Computed values

compound	space group	case	theory	remark	result
amorphous oxide with a metal composition of In:Ga:Zn = 2:1:2	-	Zn atom (bonded to 4 O at 1.91 to 2.03 Å), melt-quench model no. 3, without defects	HSE06 on r2SCAN geometries	such values missed their lab check; a learned potential made the glass	quadrupole coupling C_Q of ⁶⁷Zn 8.5 MHz
bromine-modified amorphous HfO2 in which 6.7 out of 6.7 OH per nm² have been substituted by Br	-	reaction OH(surface) + HBr(g) → Br(surface) + H2O(g), surface unit cell of 1.20 nm²	r2SCAN+rVV10	not checked against measurements; a rebuilt layer, which a real surface needn't reach; one patch of a glass that a learned potential made	mean reaction energy (from zero up to this coverage) -0.10 eV; mean reaction energy (from 5.0 per nm² up to this coverage) 0.42 eV
F_O in amorphous In-Ga oxide (In:Ga = 2:1)	-	on a threefold-coordinated O site with Ga (1.92, 1.94 Å) and In (2.06 Å) neighbors in the pristine host	DD-PBE0	a learned potential made the glass; not checked against measurements; one site in one model; includes a lasting rearrangement of the glass	transition level below conduction band (+1/-1) -0.93 eV
adlayer of atomic Ir on Ir(211)	-	1.09 nm² surface supercell	rev-vdW-DF2	lies above a mixture of thinner and denser layers in rev-vdW-DF2	work function (3.7 per nm²) 5.44 eV; mean Bader charge per adsorbate (3.7 per nm²) -0.08 e; work function (9.1 per nm²) 5.44 eV; mean Bader charge per adsorbate (9.1 per nm²) -0.05 e; work function (12.8 per nm²) 5.46 eV; mean Bader charge per adsorbate (12.8 per nm²) -0.04 e
amorphous InGaZnO4 of low density (4.75 g/cm³)	-	Ga atom (bonded to 4 O; 2.84 Å from the defect) at interstitial H (charge -1; as H on metal; nearest metals In at 1.7 Å, Ga at 2.8 Å, Ga at 3.5 Å and Zn at 3.7 Å)	LAK on r2SCAN geometries	such values missed their lab check; a learned potential made the glass; usually not the lowest form at this charge; the sign means little, as η is near 1	quadrupole coupling C_Q of ⁷¹Ga 22.6 MHz
loss of a C atom from COH* to give OH* + C* on an Al-terminated θ-CuAl2(001) slab	-	-	optB88-vdW//rev-vdW-DF2	the same calculation in rev-vdW-DF2 missed its lab check	activation barrier from the adsorbed reactant 0.31 eV
CaNi2Ge2	I4/mmm	(111) top surface, current along [1-10], single crystal with fully diffuse surfaces	r2SCAN + a Boltzmann size-effect model	not checked against measurements; its bulk resistivity comes from a calculation that missed its lab check	thin-film resistivity at 295 K (5 nm thick) 27.8 μΩ cm; thin-film resistivity at 295 K (10 nm thick) 23.5 μΩ cm; thin-film resistivity at 295 K (20 nm thick) 21.3 μΩ cm
α-quartz silica	-	Cu_i, total magnetic moment 1 μB for q = +2 and 0 μB for q = +1, metastable configuration at q = +1	DD-r2SCAN	other motions may carry the capture; one vibration describes it poorly; such barriers missed their lab check, and real ones can be far lower	Marcus capture barrier (hole capture at charge +1) 0.70 eV